formula, space group, case, method, remark, magnetization M [μ_B/atom], lab value
tetragonal O2V, I4/m, at 15 gigapascals, LDA, -, 0.3, -
cubic AlFeLa2O6, Fm-3m, at 3 gigapascals, PBEsol, "doubtful: the cells may be in different spin or electronic states, so their differences needn't come from the stated change", 0.3, -
orthorhombic F4FeSn, Cmmm, -, PBEsol, -, 0.7, -
trigonal Br2Mn, P-3m1, -, vdW-DF2, not the ground state, 1.7, -
tetragonal Ba2FeNbO6, P4/mmm, "P4/mmm ordered phase, 67% dissimilar pairs", PBEsol, -, 0.4, -
orthorhombic Fe2Ni2PdPt3, Cmmm, -, PBEsol, -, 1.1, -
monoclinic Co2CrCuO4, C2/m, -1% (001) biaxial strain, PBEsol, -, 0.5, -
Co2Pt3PdSi3, Amm2, +0.75% uniaxial strain along [100], PBEsol, -, 0.2, -
cubic AlMn2O6Ta, Fm-3m, -, PBEsol+U, not the ground state, 1.0, -
cubic AlBi2O6Ru, Fm-3m, -, PBE, doubtful, 0.1, -
tetragonal N2VZr, P4/mmm, [110] axis strained uniaxially by +1.5%, PBE, -, 0.3, -
B2 NiMn, Pm-3m, -, r2SCAN, -, 2.4, -
orthorhombic Cr2I2OTe, Pmm2, -, LDA+U, -, 1.1, -
Sr3Co8Al, P63/mmc, -, PBE, -, 0.9, -
tetragonal Co2Cu, I4/mcm, -, SCAN, -, 1.2, -
tetragonal FeLa2O6Ti, P4/mmm, at 6 gigapascals, AM05, -, 0.3, -
tetragonal Co5Fe2Ni, P4/mmm, [001] axis strained uniaxially by +1%, PBEsol, -, 1.7, -
NdS, Fm-3m, -2% biaxial strain in the (001) plane, PBE, -, 1.8, -
trigonal EuN2Si, P3m1, -, PBE, -, 1.7, -
tetragonal Ni3O4Tl, I4/m, -, r2SCAN, -, 0.0, -
rhombohedral Co2CuNi2, R3m, +1.5% biaxial (0001) strain at constant perpendicular cell length, PBE, -, 0.9, -
D03 GaMn3, -, "+4.5% [110] uniaxial strain, lateral dimensions fixed", PBE, -, 0.0, "GaMn3 (cubic D0_3, Fm-3m): saturation moment per atom 0.133 μB (film, 300 K, on V-buffered MgO, possible atomic disorder)"
rhombohedral Bi2FeO6Sc, R3, -1.2% (0001) biaxial strain, PBEsol, -, 0.5, -
orthorhombic FeMn3Ni4, Cmmm, -, LDA, -, 2.0, -
hexagonal FeTe, P63/mmc, -, PBEsol, -, 0.7, -
SrNi2Mn2O8, R-3, -, r2SCAN, -, 0.0, -
tetragonal ordered Fe2Sb0.5P0.5, P4mm, using the Fe4AsP cell parameters, PW91, -, 0.0, -
Pd3Fe2Ge4O14, P321, -, r2SCAN, -, 0.2, -
HfSe4V, -, isolated sheet, PW91, -, 0.2, -
hexagonal Co3Pt2Re3, P-6m2, -, revPBE, -, 0.4, -
monoclinic CrO2Pd, C2/m, -1% (001) biaxial strain, PBEsol, -, 0.0, -
TaCrN2, P-3m1, -, LDA, -, 0.0, -